First-principles data

We ran r²SCAN on the P-decorated (001) Σ5 twist GB in BCC Mo (substituting for Mo, 2.01 solute atoms per nm²) (remark: the solute changed the boundary's structure) and found that its closest P-Mo approach is 2.47 Å, its Bader charge on the phosphorus solute is -1.15 e and its increase in normal expansion over the pure, solute-free grain boundary is -0.04 Å.